compound, case, theory, remark, result
monoclinic ZrO2, "N_O–Ta_Zr, defect charge -1, S = 1/2, O position (4 × Zr, d_avg = 2.21 Å), ~C1 point symmetry", HSE, -, net spin on all the N atoms 0.03 electrons; net spin on all the O atoms 0.22 electrons; net spin on all the Ta atoms 0.59 electrons; net spin on all the Zr atoms 0.17 electrons
anatase TiO2, "N_O–N_O, Q = +1, S = 1/2, point group ~Cs", DD-PBE0 on HSE06 geometries, this charge is never the stable one, net spin on all the N atoms 0.67 electrons; net spin on all the O atoms 0.08 electrons; net spin on all the Ti atoms 0.25 electrons